First-principles data

crystal	space group	system	expt.	method	remark	result
trigonal CsGeTlCl₆	P312, No. 149	-	-	G0W0+BSE	-	exciton binding energy (lowest direct state) 1.344 eV; refractive index at 589 nm including excitonic effects 1.848
orthorhombic TiGeSi₂O₈	Immm, No. 71	+1.6% equibiaxial strain in (001)	-	HSE06+BSE	-	exciton binding energy (lowest direct state) 0.624 eV; refractive index at 589 nm including excitonic effects 2.110
trigonal CdMg₅O₆	P3̄m1, No. 164	fixed Mg₅ZnO₆ cell	-	HSE06+BSE	-	exciton binding energy (lowest direct state) 0.669 eV; refractive index at 589 nm including excitonic effects 1.911
tetragonal cesium pentafluoroaluminate	P4/mmm, No. 123	-	-	HSE06+BSE	-	exciton binding energy (lowest direct state) 1.525 eV; lowest bright exciton energy 6.472 eV; refractive index at 589 nm including excitonic effects 1.461
trigonal ZnMg₅O₆	P3̄m1, No. 164	external pressure of 5 GPa	-	HSE06+BSE	-	exciton binding energy (lowest direct state) 0.641 eV; refractive index at 589 nm including excitonic effects 1.844
rhombohedral InScLa₂O₆	R3̄, No. 148	fixed La₂AlInO₆ cell	-	HSE06+BSE	doubtful	exciton binding energy (lowest direct state) 0.596 eV; lowest bright exciton energy 5.659 eV; refractive index at 589 nm including excitonic effects 2.108
wurtzite BeO	P63mc	-0.75% biaxial strain in the (11-20) plane	unstrained BeO (P63mc): refractive index 1.724 (at 589 nm); unstrained BeO (wurtzite, P63mc): exciton binding energy 175 meV	HSE06+BSE	-	exciton binding energy (lowest direct state) 0.668 eV; lowest bright exciton energy 8.969 eV; refractive index at 589 nm including excitonic effects 1.791
BeSe	P-3m1	-	-	HSE06+BSE	-	exciton binding energy (lowest direct state) 0.549 eV; refractive index at 589 nm including excitonic effects 2.491
triclinic LaTeO₃F	P1̄, No. 2	under uniaxial strain of -0.5% in the [100] direction	-	HSE06+BSE	doubtful	exciton binding energy (lowest direct state) 1.261 eV; lowest bright exciton energy 3.885 eV; refractive index at 589 nm including excitonic effects 1.917
rhombohedral Al₄GaN₅	R3m, No. 160	-	-	HSE06+BSE	doubtful: the k-mesh, or the interpolation on it, may be too coarse	exciton binding energy (lowest direct state) 0.360 eV; lowest bright exciton energy 4.037 eV
orthorhombic boron thiophosphate	I222, No. 23	-	-	G0W0+BSE	-	exciton binding energy (lowest direct state) 0.758 eV; refractive index at 589 nm including excitonic effects 2.233
monoclinic HCFC-31	P2₁, No. 4	external pressure of 2 GPa	-	HSE06+BSE	-	exciton binding energy (lowest direct state) 2.957 eV; lowest bright exciton energy 6.803 eV; refractive index at 589 nm including excitonic effects 1.664
tetragonal CaRbCsCl₄	I4mm, No. 107	+1.2% equibiaxial strain in (001)	-	HSE06+BSE	-	exciton binding energy (lowest direct state) 1.091 eV; lowest bright exciton energy 5.276 eV; refractive index at 589 nm including excitonic effects 1.741
CaB2GeO6	R-3	-	-	G0W0+BSE	-	exciton binding energy (lowest direct state) 0.952 eV; lowest bright exciton energy 7.034 eV; refractive index at 589 nm including excitonic effects 1.775
NaLa2TaO6	P21/c	-	-	HSE06+BSE	doubtful	exciton binding energy (lowest direct state) 1.151 eV; lowest bright exciton energy 4.894 eV; refractive index at 589 nm including excitonic effects 2.067
NaIF6	R-3	-	-	HSE06+BSE	-	exciton binding energy (lowest direct state) 1.929 eV; lowest bright exciton energy 2.916 eV; refractive index at 589 nm including excitonic effects 1.845
monoclinic CsC₂O₂	C2/m, No. 12	-	-	HSE06+BSE	-	exciton binding energy (lowest direct state) 2.903 eV
rhombohedral MgSr₂N₆C₆O₆	R3̄, No. 148	-	-	HSE06+BSE	-	exciton binding energy (lowest direct state) 1.596 eV; lowest bright exciton energy 4.393 eV; refractive index at 589 nm including excitonic effects 1.946
rhombohedral magnesium cyanamide	R3̄m, No. 166	-2% equibiaxial strain in (0001)	-	G0W0+BSE	-	exciton binding energy (lowest direct state) 1.726 eV; refractive index at 589 nm including excitonic effects 1.835
monoclinic GaSCl	P2₁/m, No. 11	-	-	HSE06+BSE	-	exciton binding energy (lowest direct state) 1.002 eV; lowest bright exciton energy 3.556 eV; refractive index at 589 nm including excitonic effects 2.097
rhombohedral MgSrS₂O₈	R3̄, No. 148	+3% equibiaxial strain in (0001)	-	HSE06+BSE	-	exciton binding energy (lowest direct state) 1.152 eV; refractive index at 589 nm including excitonic effects 1.689
trigonal CaRbSbCl₆	P312, No. 149	-	-	HSE06+BSE	-	exciton binding energy (lowest direct state) 1.200 eV; lowest bright exciton energy 3.251 eV; refractive index at 589 nm including excitonic effects 2.005
rhombohedral SrBaS₂O₈	R3̄, No. 148	external pressure of 10 GPa	-	HSE06+BSE	-	exciton binding energy (lowest direct state) 1.045 eV; lowest bright exciton energy 7.560 eV; refractive index at 589 nm including excitonic effects 1.758
cubic AlLiCs₂Cl₆	Fm3̄m, No. 225	-	-	G0W0+BSE	-	exciton binding energy (lowest direct state) 0.853 eV; refractive index at 589 nm including excitonic effects 1.761
monoclinic KCsH₂S₂	Pm, No. 6	+2% (100) biaxial strain, out-of-plane dimension fixed	-	G0W0+BSE	-	exciton binding energy (lowest direct state) 0.813 eV; lowest bright exciton energy 4.891 eV; refractive index at 589 nm including excitonic effects 1.726
ZnSnF6	R-3	-1.5% biaxial strain in the (0001) plane	-	HSE06+BSE	-	exciton binding energy (lowest direct state) 1.189 eV; refractive index at 589 nm including excitonic effects 1.560
tetragonal HZO	P4̄2₁m, No. 113	-	-	HSE06+BSE	-	exciton binding energy (lowest direct state) 0.557 eV; refractive index at 589 nm including excitonic effects 2.128
monoclinic silica	C2, No. 5	-	SiO2 (amorphous, fused silica glass): refractive index 1.458 (at 589 nm); SiO2 (α-quartz, P3121): exciton binding energy 0.6 eV (single crystal, approximate, absorption edge minus first exciton peak)	HSE06+BSE	-	exciton binding energy (lowest direct state) 1.685 eV; refractive index at 589 nm including excitonic effects 1.528
rhombohedral GaYF₆	R3̄, No. 148	-	-	HSE06+BSE	-	exciton binding energy (lowest direct state) 2.138 eV; lowest bright exciton energy 7.462 eV; refractive index at 589 nm including excitonic effects 1.524
orthorhombic Mg₂BaO₃	Immm, No. 71	-1.5% equibiaxial strain in (010)	-	HSE06+BSE	-	exciton binding energy (lowest direct state) 0.546 eV; refractive index at 589 nm including excitonic effects 2.013
monoclinic Lu₂B₂O₄SeS	Cm, No. 8	-	-	HSE06+BSE	doubtful	exciton binding energy (lowest direct state) 0.755 eV; lowest bright exciton energy 3.501 eV; refractive index at 589 nm including excitonic effects 2.182
orthorhombic PbNa₂I₄	Cmmm, No. 65	+2.4% equibiaxial strain in (001)	-	HSE06+BSE	-	exciton binding energy (lowest direct state) 0.468 eV; lowest bright exciton energy 3.388 eV; refractive index at 589 nm including excitonic effects 2.426